- Eu2AlTaO6 in R-3: PBE density 8.41 g/cm³, cohesive energy 6.43 eV/atom
- Ni2HfSb in P6_3/mmc: r2SCAN calculated band gap 0.0 eV
- Li5GaS4 in P21/m: PBE magnetic moment 0.0 μB per atom
- MgNiZn in Imma: r2SCAN density 5.81 g/cm³, energy above competing phases -74 meV/atom, cohesive energy 2.87 eV/atom, states at Fermi level 0.42 per eV per atom